Computed values

Crystal & Symmetry & Case & Theory & Result \\
\hline
cubic ZnSe & #216 & vacant Zn site at the Se-core 30° Shockley partial dislocation, b = (1/6)⟨112⟩, line along ⟨110⟩, gliding on (111), most stable core structure found, 16.0 Å of dislocation line per defect & DFT (r2SCAN) & distance of the lowest-energy site from the dislocation core centre, charge state 0 3.3 angstrom; excess Voronoi volume of its most stable site in the clean dislocation core, for charge state 0 -0.8 % \\
cubic Ir & #225 & substitutional S (Ir site) at the 1/2⟨110⟩ dislocation of 60° character, Burgers vector b = 1/2⟨110⟩, ξ = ⟨110⟩, glide on (111), linear defect density of 1 per 8.1 Å & DFT-PBEsol & distance from the dislocation core center to the most stable site 3.8 angstrom \\
cubic Si & #227 & interstitial Si in the core of the full 60° dislocation, Burgers vector 1/2⟨110⟩, line along ⟨110⟩, glide plane (111), core structure: glide set, with a 5/7 ring and its core atoms paired along the line, one defect per 15.4 Å of line & DFT (r2SCAN) & distance of the lowest-energy site from the dislocation core centre, charge state 0 1.4 angstrom; excess Voronoi volume of its most stable site in the clean dislocation core, for charge state 0 2.4 % \\
cubic CdTe & #216 & tellurium vacancy in the core of the 30° Te-core Shockley partial, b = (1/6)⟨112⟩, line along ⟨110⟩, gliding on (111), most stable core structure found, 18.5 Å of dislocation line per defect & DFT (r2SCAN) & distance of the lowest-energy site from the dislocation core centre, charge state +2 2.1 angstrom; excess Voronoi volume of its most stable site in the clean dislocation core, for charge state +2 -1.4 % \\
GaN & P63mc & interstitial N at the threading screw (c-type) dislocation, Burgers vector [0001], line along [0001], lowest core structure found, one defect per 10.4 Å of line & DFT (r2SCAN) & distance of the lowest-energy site from the dislocation core centre, charge state +1 0.3 angstrom; excess Voronoi volume of its most stable site in the clean dislocation core, for charge state +1 -0.5 % \\
cubic Au & #225 & substitutional Nb (Au site) at the 1/2⟨110⟩ dislocation of 60° character, Burgers vector b = 1/2⟨110⟩, ξ = ⟨110⟩, glide on (111), linear defect density of 1 per 8.7 Å & DFT-PBEsol & distance from the dislocation core center to the most stable site 1.3 angstrom \\